Calculations on LaSbO₄ (lanthanum orthoantimonate) [P2₁/c, #14] with r2SCAN with HSE06 band edges (remark: only lower bounds) yield a p-type doping limit above the VBM of 1.22 eV and an n-type doping limit below the CBM of 0.66 eV.

With r2SCAN with HSE06 band edges, we obtain for MgGeAs₂ (magnesium germanium arsenide) [I4̄2d, #122] a p-type doping limit above the VBM of 0.15 eV and an n-type doping limit below the CBM of 0.10 eV.

With r2SCAN+rVV10 with HSE06 band edges, we obtain for Li₃TlTiS₄ [P4̄3m, #215] a p-type doping limit above the VBM of 1.27 eV and an n-type doping limit below the CBM of 0.82 eV.

With r2SCAN+rVV10 with HSE06 band edges, we obtain for chalcostibite copper antimony disulfide [Pnma, #62] a p-type doping limit above the VBM of -0.16 eV and an n-type doping limit below the CBM of 0.63 eV.

With r2SCAN with HSE06 band edges, we obtain for roterbärite (BiCuPdSe₃) a p-type doping limit above the VBM of -0.06 eV and an n-type doping limit below the CBM of -0.29 eV.

With r2SCAN+rVV10 with HSE06 band edges, we obtain for rock salt barium selenide a p-type doping limit above the VBM of -0.47 eV and an n-type doping limit below the CBM of -1.63 eV.

Calculations on LiBeN [P2₁/c, #14] with r2SCAN with HSE06 band edges yield a p-type doping limit above the VBM of 0.69 eV and an n-type doping limit below the CBM of -0.11 eV.

Calculations on C6H7NO2S [Pc] with r2SCAN+rVV10 with HSE06 band edges yield a p-type doping limit above the VBM of 1.55 eV.

With r2SCAN with HSE06 band edges, we obtain for NaErO2 [C2/c] a p-type doping limit above the VBM of 0.94 eV and an n-type doping limit below the CBM of 1.16 eV.

With r2SCAN+rVV10 with HSE06 band edges, we obtain for Ca₂Bi₂Se₅ [P3̄m1, #164] a p-type doping limit above the VBM of 0.36 eV and an n-type doping limit below the CBM of 0.40 eV.

With r2SCAN+rVV10 with HSE06 band edges, we obtain for Mg₂Ga₂SeS₄ [P3̄m1, #164] a p-type doping limit above the VBM of 0.09 eV and an n-type doping limit below the CBM of 0.35 eV.

With r2SCAN+rVV10 with HSE06 band edges, we obtain for chalcopyrite CuGaTe2 [I-42d] a p-type doping limit above the VBM of -0.41 eV and an n-type doping limit below the CBM of 0.78 eV.

With r2SCAN with HSE06 band edges, we obtain for ordered Ge₀.₂₅Si₀.₇₅ [P4̄m2, #115] a p-type doping limit above the VBM of -1.46 eV and an n-type doping limit below the CBM of -1.19 eV.

With r2SCAN+rVV10 with HSE06 band edges, we obtain for K₂Te₃ (potassium tritelluride) [Pnma, #62] a p-type doping limit above the VBM of -0.53 eV.

Calculations on Ag₂BeSnSe₄ [I4̄, #82] with r2SCAN+rVV10 with HSE06 band edges yield a p-type doping limit above the VBM of 0.05 eV and an n-type doping limit below the CBM of 0.39 eV.

With r2SCAN with HSE06 band edges, we obtain for LiAsSe₂ [Cc, #9] a p-type doping limit above the VBM of 0.18 eV and an n-type doping limit below the CBM of -0.18 eV.

Calculations on beta-tantalum oxynitride with r2SCAN with HSE06 band edges yield a p-type doping limit above the VBM of 2.07 eV and an n-type doping limit below the CBM of -0.29 eV.

With r2SCAN+rVV10 with HSE06 band edges, we obtain for Ba6Te3SeS2 [C2/m] a p-type doping limit above the VBM of -0.29 eV and an n-type doping limit below the CBM of -1.37 eV.

With r2SCAN with HSE06 band edges, we obtain for orthorhombic lanthanum rhodate (remark: only lower bounds) a p-type doping limit above the VBM of -1.60 eV.

Calculations on ThNI (thorium nitride iodide) [P4/nmm, #129] with r2SCAN+rVV10 with HSE06 band edges yield a p-type doping limit above the VBM of 0.79 eV and an n-type doping limit below the CBM of -0.62 eV.

With r2SCAN with HSE06 band edges, we obtain for CsMgH₃ [R3̄m, #166] a p-type doping limit above the VBM of 1.95 eV and an n-type doping limit below the CBM of -0.10 eV.

Calculations on tetragonal AGS with r2SCAN with HSE06 band edges yield a p-type doping limit above the VBM of -0.15 eV and an n-type doping limit below the CBM of 0.61 eV.

With r2SCAN with HSE06 band edges, we obtain for 2H-copper scandium oxide a p-type doping limit above the VBM of -0.46 eV and an n-type doping limit below the CBM of 1.79 eV.

Calculations on BaLa2ZnS5 [I4/mcm] with r2SCAN with HSE06 band edges yield a p-type doping limit above the VBM of 0.37 eV and an n-type doping limit below the CBM of -0.05 eV.

With r2SCAN with HSE06 band edges, we obtain for NdMoO4Br [P-1] (remark: only lower bounds) a p-type doping limit above the VBM of 0.21 eV.

Calculations on Ba₅Si₂N₆ [P2₁2₁2₁, #19] with r2SCAN with HSE06 band edges yield a p-type doping limit above the VBM of 0.54 eV.

With r2SCAN+rVV10 with HSE06 band edges, we obtain for C₆H₃N₂SBr [P1̄, #2] a p-type doping limit above the VBM of 1.40 eV and an n-type doping limit below the CBM of 0.69 eV.

Calculations on In2O3 [Pbcn] with r2SCAN with HSE06 band edges yield a p-type doping limit above the VBM of 1.22 eV and an n-type doping limit below the CBM of -2.18 eV.

With r2SCAN with HSE06 band edges, we obtain for AlN (aluminum nitride) [F4̄3m, #216] a p-type doping limit above the VBM of 0.34 eV and an n-type doping limit below the CBM of -1.64 eV.

Calculations on smirnite (Bi₂O₂(TeO₃)) with r2SCAN+rVV10 with HSE06 band edges yield a p-type doping limit above the VBM of 1.46 eV and an n-type doping limit below the CBM of 0.46 eV.

Calculations on CuAlSnSe₄ [I4̄, #82] with r2SCAN+rVV10 with HSE06 band edges yield a p-type doping limit above the VBM of 0.31 eV and an n-type doping limit below the CBM of 0.53 eV.

With r2SCAN+rVV10 with HSE06 band edges, we obtain for SrIn₂S₄ (strontium indium sulfide) [Fddd, #70] (remark: only lower bounds) a p-type doping limit above the VBM of 0.50 eV and an n-type doping limit below the CBM of 0.08 eV.